* rhombohedral AgCo (space group R-3m): DFT (PBEsol) (remark: doubtful) Fermi-surface average of v_F 3.338 10⁵ m/s
* rhombohedral PdCoOS (space group R3m): DFT (PBEsol) Fermi-surface average of v_F 2.601 10⁵ m/s
* cubic Au3Ni (space group Pm-3m), on the lattice of Pt3Ni: DFT (LDA) Fermi-surface average of v_F 6.493 10⁵ m/s, largest on-site spin moment 0.000 μ_B
* hexagonal GaAlNSb (space group P-6m2): WC Fermi-surface average of v_F 3.027 10⁵ m/s
* hexagonal HfN (space group P63/mmc): DFT (r2SCAN) (remark: doubtful) Fermi-surface average of v_F 5.164 10⁵ m/s
* cubic Ni3Fe (space group Fm-3m): DFT (r2SCAN) Fermi-surface average of v_F 2.494 10⁵ m/s, largest on-site spin moment 3.132 μ_B [expt.: Ni3Fe (Cu3Au type (L1_2), Pm-3m): ordered moment = 2.97 μB (for Fe, 298 K, neutron diffraction and magnetization)]
* trigonal FeCoNi (space group P3m1): DFT (PBEsol) Fermi-surface average of v_F 2.407 10⁵ m/s, spin polarization P close to the Fermi level -60.33 %, largest on-site spin moment 2.309 μ_B
* hexagonal ZrN (space group P63/mmc), +1% uniaxial strain along [0001]: DFT (PBEsol) (remark: doubtful) Fermi-surface average of v_F 4.739 10⁵ m/s